First-principles data

Al1 Ge1 Na1 (P4/nmm, no. 129), (100) surface plane, 10.5 Å film | PET-MAD-S 1.6 (machine-learned potential) | γ_surf 0.63 J m⁻²
As1 Co2 I1 (P-6m2, no. 187), (11-20) surface plane, 7.2 Å film | DFT-r2SCAN (remark: doubtful: it includes the strain energy of another functional's geometry) | γ_surf 0.48 J m⁻²
O3 Ti2 (R-3c, no. 167), (0001) surface plane, 9.2 Å film | DFT-r2SCAN | γ_surf 1.84 J m⁻²
rutile TiO2 (P42/mnm), (100) surface, 13.8 Å film | LAK (remark: doubtful: it includes the strain energy of another functional's geometry) | γ_surf 1.12 J m⁻² [measured: TiO2 (rutile, P42/mnm): mean surface energy = 2.2 J/m² (surface enthalpy)]
orthorhombic NiGe (Pnma), (100) surface, 10.6 Å film | r²SCAN+rVV10 | γ_surf 2.24 J m⁻²
Ag2 Al2 Cu1 (Immm, no. 71), (010) surface plane, 5.9 Å film | EAM (force field) | γ_surf 1.13 J m⁻²
GaAlSb2 (P-4m2), (100) surface, 6.5 Å film | PET-OMAD-S+D3(BJ) (machine-learned potential) | γ_surf 0.82 J m⁻²
hexagonal Ta2N (P-31m, no. 162), (10-10) surface plane, 18.2 Å film | DFT-PBEsol | γ_surf 3.17 J m⁻²
ordered Hf0.5Zr0.5N (P-6m2, no. 187), (11-20) surface plane, 4.8 Å film | DFT-PBE | γ_surf 2.44 J m⁻²
C40 WSi2, (0001) surface plane, 6.6 Å film | DFT-PBEsol | γ_surf 2.27 J m⁻²
B2 FeRh, (110) surface plane, 6.3 Å film | DFT (LDA) (remark: doubtful: it includes the strain energy of another functional's geometry) | γ_surf 2.44 J m⁻²
FeCo4 (C2/m), (100) surface, 7.1 Å film | SevenNet-0 (machine-learned potential) | γ_surf 2.23 J m⁻²